DFT results

| crystal | case | theory | remark | result |
|---|---|---|---|---|
| low-cristobalite SiO2(101) with 4.9 single silanol groups per square nanometre | reaction O-AlMe(OiPr)* + H2O → O-Al(OH)(OiPr)* + CH4 (co-reactant's ligand exchange; following O-H* + AlMe2(OiPr) → O-AlMe(OiPr)* + CH4; the grafted Al is bonded to one O and one OH of the surface), 1.63 nm² cell | r2SCAN+rVV10 | - | transition-state interatomic distance of the H–C bond made in the reaction 1.51 Å; transition-state interatomic distance of the Al–O bond made in the reaction 1.89 Å; d(O–H) at the TS (bond cleaved) 1.14 Å; d(Al–C) at the TS (bond cleaved) 2.13 Å; lower bound on the imaginary mode frequency at the first-order saddle point 1018 1/cm |
| beta-Si3N4 (0001) with 6.0 OH and 6.0 NH groups per nm² | reaction O-H* + Hf(MeCp)2Me(OMe) → O-Hf(MeCp)2(OMe)* + CH4 (Hf(MeCp)2Me(OMe) = methoxo(methyl)bis(methylcyclopentadienyl)hafnium), 1.50 nm² cell | r2SCAN+rVV10 | the slab has a lower form | dTS(H–C) of the bond formed in the reaction 1.34 Å; dTS(Hf–O) of the bond formed in the reaction 3.33 Å; dTS(O–H) of the bond cleaved in the reaction 1.29 Å; dTS(Hf–C) of the bond cleaved in the reaction 2.41 Å; minimum possible magnitude of the transition state's imaginary frequency 1049 1/cm; ZPE correction to ETS (reference: separated reactants) -0.08 eV |